MnZnCoGaN (space group Pmmm) was studied in PET-OMat-S (machine-learned potential), where its enthalpy of mixing ΔH_mix from the P4/mmm end members Mn₂CoGaN and Zn₂CoGaN equals 64.05 meV atom⁻¹.